Computed values

- LaSiAsO6 in P-6c2, no. 188: hybrid DFT (HSE06) calculated band gap 6.18 eV
- ScAl5N5 in P3m1, no. 156: DFT (r2SCAN) formation energy -1.45 eV per atom